Calculations on oxygen-deficient Pb-doped rutile TiO2 (1 Ti-site Pb and 1 O vacancy in 8 f.u.) (lowest-energy configuration found, relaxed to zero stress, space group Cm) with r²SCAN+rVV10 (remark: not checked against measurements; the rutile cell is partly reconstructed) yield a mean bond distance around Pb of 2.316 angstrom, a shortest Pb bond length of 2.199 angstrom, an effective coordination number (ECoN) of Pb of 4.3, a maximum deviation of lead from its ideal crystallographic position of 1.01 angstrom, a mean bond distance around Ti of 1.925 angstrom and a shortest Ti bond length of 1.737 angstrom.

Calculations on the head-to-tail 90° domain wall on (101) in tetragonal PbTiO3 with r²SCAN+rVV10 yield a mean Pb bond length in the bulk-like region of a domain of 2.644 angstrom, a mean Ti bond length in the bulk-like region of a domain of 1.929 angstrom, a mean bond distance around Pb atoms at the domain wall of 2.741 angstrom, a mean bond distance around Ti atoms at the domain wall of 2.006 angstrom, a d_mean(Pb) at the domain-wall-motion transition state of 2.755 angstrom and a d_mean(Ti) at the domain-wall-motion transition state of 1.967 angstrom.

Calculations on ilmenite-type PbZrO3 (stress-free, space group R-3) with r²SCAN+rVV10 (remark: not checked against measurements; the ilmenite-type cell's phonons weren't tested) yield a mean bond distance around Pb of 2.305 angstrom, an effective coordination number (ECoN) of Pb of 3, a mean bond distance around Zr of 2.102 angstrom and an effective coordination number (ECoN) of Zr of 6.

Calculations on perovskite-type PbSnO3 (R3c, cell relaxed at zero pressure) with r²SCAN+rVV10 (remark: not checked against measurements) yield a mean bond distance around Pb of 2.666 angstrom, a shortest Pb bond length of 2.598 angstrom, an effective coordination number (ECoN) of Pb of 7.7, a maximum deviation of lead from its ideal crystallographic position of 0.32 angstrom, a mean bond distance around Sn of 2.062 angstrom and a shortest Sn bond length of 2.041 angstrom.

Calculations on the 180° ferroelectric domain wall on (100) in tetragonal PbTi0.500Zr0.500O3 (single random configuration of 180 sites) with r²SCAN+rVV10 yield a mean Pb bond length in the bulk-like region of a domain of 2.705 angstrom, a mean Ti bond length in the bulk-like region of a domain of 1.975 angstrom, a mean Zr bond length in the bulk-like region of a domain of 2.102 angstrom, a mean bond distance around Pb atoms at the domain wall of 2.797 angstrom, a mean bond distance around Ti atoms at the domain wall of 1.993 angstrom and a mean bond distance around Zr atoms at the domain wall of 2.106 angstrom.